Calculated properties

When an In atom (bonded to 5 O and 1 H; to 5 O without the defect; 2.11 Å from the defect) at an O vacancy holding two H (charge 0; as two H on metals; the missing O was bonded to 3 In and 1 Ga; nearest metals Ga at 1.9 Å, In at 2.3 Å, In at 2.4 Å, In at 2.8 Å and Zn at 3.3 Å) in low-density amorphous InGaZnO<sub>4</sub> (5.53 g/cm³) is calculated with HSE06 on r²SCAN geometries (remark: such values missed their lab check, which had only other elements; a learned potential made the glass; includes a lasting rearrangement of the glass), the C_Q (e²qQ/h) of ¹¹⁵In is 286 MHz.

When the N–S complex (N<sub>Si</sub>–S<sub>Si</sub>) in Si (charge 0, spin 1/2, about C3v symmetry, nucleus: Si with 1 S at 2.31 Å and 3 Si at 2.33 to 2.35 Å, with the most spin, mean of 3 alike) is calculated with DD-PBE0 on HSE06 geometries (remark: the cell is far too small for this state; sensitive to the k-mesh), the N↑ − N↓ in the atom's Voronoi cell is 0.059 electrons.

We ran DFT (r2SCAN) on an O atom (bonded to 3 Ga; 2.86 Å from the defect) at an O vacancy holding one H (charge -1; as H on metal; the missing O was bonded to 3 Ga; nearest metals Ga at 1.4 Å, Ga at 1.5 Å, Ga at 2.6 Å, Ga at 2.8 Å and Ga at 3.4 Å) in amorphous Ga<sub>2</sub>O<sub>3</sub> (remark: not checked against measurements; a learned potential made the glass; the structure isn't a minimum in HSE06; metals trap two of the electrons; without the cell's charged background, about 0.2 eV higher per unit of positive charge; with the core hole its sign may differ) and found that its initial-state O 1s core-level binding energy shift relative to the O average in the defect-free film is -0.40 eV and its initial-state contribution to the O 1s binding energy shift, referenced to the same atom with no defect present is -0.61 eV.

We ran DD-PBE0 on HSE06 geometries on Ga on Si's site next to S on O's site in α-quartz SiO2 in P3221 (charge +2, spin 1/2, about C1 symmetry, nucleus: S with 1 O at 1.58 Å and 1 Si at 2.35 Å, part of the defect and with the most spin) (remark: the sign means little, as η is near 1) and found that its C<sub>Q</sub>(³³S) is -35.6 MHz.

When the reaction Si2H6* → 2 SiH3* on Si-terminated PtSi(011) (axes b < a < c) precovered with 3.8 CH3 per nm² (1.58 nm² cell) is calculated with harmonic transition-state theory on RPBE//rev-vdW-DF2, the log10 of the backward rate constant in site⁻¹ s⁻¹ at 300 °C and unit coverages is -6.3 and the common logarithm of the reaction probability per surface collision from the gas phase at 300 °C, layer blocking not included is -13.4.

We ran HSE06-D3//r²SCAN+rVV10 on SiMe4 adsorbed on bare bixbyite In2O3(111) (intact molecule, surface coverage 0.56 nm^-2) (remark: not checked against measurements) and found that its adsorbate binding energy E<sub>b</sub> (more negative = stronger binding) is -0.81 eV.

When a near-interface Si dangling bond backed by three Si, Al<sub>2</sub>O<sub>3</sub> on Si(001) (0.5 Å into the Si from interface 2, the lower (001) face of Si against Al2O3, total charge 0, reaction: Si-H → H in one of that atom's back bonds) is calculated with r²SCAN + transition-state theory with a kT/h prefactor (remark: one path at one site in one model; the same calculation in HSE06 missed its lab check), the log10(k<sub>forward</sub> [s⁻¹]), ZPE included, at 125 °C is -6.8, the log10(k<sub>forward</sub> [s⁻¹]), ZPE included, at 400 °C is 1.5, the log10 of the ZPE-corrected reverse rate constant in s⁻¹ at 125 °C is 9.8 and the log10 of the ZPE-corrected reverse rate constant in s⁻¹ at 400 °C is 11.3.

We ran PBEsol ΔSCF on r²SCAN+rVV10 geometries on a surface Ti atom (bonded to H and 5 N; 0.1 Å above the adsorbate-free surface's top heavy atom; one of 2 alike) beside the adsorbed product of the step B2H6 → H* + B2H5* (B2H6 dissociates at its B-H bond) on clean (100) surface of TiN (surface coverage 0.86 nm⁻²) (remark: its lab check passed, but had no case like this; its calibration, in a metal, may not carry over; the product may have lower forms) and found that its Ti 2p3/2 binding energy (referenced to the Fermi level, calibrated to one measured line) is 454.89 eV.

We ran harmonic transition-state theory on RPBE//rev-vdW-DF2 on the reaction Ir(Cp)* → Ir(cyclo[CCHCHCHCH])* + H* on Ir(100) and found that its log10(k<sub>f</sub>/s⁻¹) at 200 °C is -5.9, its log10(k<sub>f</sub>/s⁻¹) at 300 °C is -2.8 and its log10(k<sub>f</sub>/s⁻¹) at 400 °C is -0.6.

When C<sub>2</sub>H<sub>6</sub> on the GaN(0001) surface with 3/4 ML NH<sub>2</sub> and 1/4 ML NH<sub>3</sub> on the top Ga atoms (intact molecule, surface coverage 0.95 nm^-2) is calculated with r²SCAN+rVV10 (remark: the slab has an unscreened polarization field), the closest-contact distance between adsorbate H and surface N atoms not bonded to each other is 2.75 Å, the largest change in carbon-hydrogen bond length on adsorption is 0.002 Å and the largest change in C-C bond length on adsorption is 0.001 Å.

When the reaction HfCpCl* → HfCl* + (Cp)* on Si-terminated HfSi(210) (axes b < c < a) is calculated with harmonic transition-state theory on optB88-vdW//rev-vdW-DF2 (remark: the same calculation in rev-vdW-DF2 missed its lab check on barriers; a much lower path may exist), the log10(k<sub>f</sub>/s⁻¹) at 200 °C is -7.0, the log10(k<sub>f</sub>/s⁻¹) at 300 °C is -3.4, the log10(k<sub>f</sub>/s⁻¹) at 400 °C is -0.8 and the log10 of the backward rate constant in site⁻¹ s⁻¹ at 300 °C and unit coverages is 9.0.

We ran CCSD(T)//ωB97X-D3(BJ) on the gas-phase dissociative ionization e⁻ + ZnCl2(NHMe2) → ZnCl2⁺ + HNMe2 + 2 e⁻ (remark: not checked against measurements) and found that its thermodynamic threshold energy at 0 K is 12.92 eV.